| crystal | space group | theory | rms displacement along one axis at 298 K (Rb) [Å] | rms displacement along one axis at 298 K (Cl) [Å] | rms displacement along one axis at 298 K (O) [Å] |
|---|---|---|---|---|---|
| rhombohedral RbClO3 (rubidium chlorate) | R3m | r2SCAN meta-GGA | 0.157 | 0.131 | 0.171 |